B2SO6 in Ibam / r²SCAN+rVV10 / cell volume per atom: 9.5 Å^3/atom
Sc3Fe3SiAs2 in P-62m / DFT (r2SCAN) / cell volume per atom: 15.5 Å^3/atom
AlLa2Lu in #123 / DFT (r2SCAN) / cell volume per atom: 29.1 Å^3/atom
CsSn3 in #194 / DFT (r2SCAN) / cell volume per atom: 40.2 Å^3/atom
CaFNZn in #166 / DFT (r2SCAN) / cell volume per atom: 12.7 Å^3/atom
ScGaSb2O6 in R3 / r²SCAN+rVV10 / cell volume per atom: 15.3 Å^3/atom
Na2(NO3)(OH) in P1 / r²SCAN+rVV10 / cell volume per atom: 12.4 Å^3/atom
AlHfOsSc in #216 / DFT (r2SCAN) / cell volume per atom: 17.7 Å^3/atom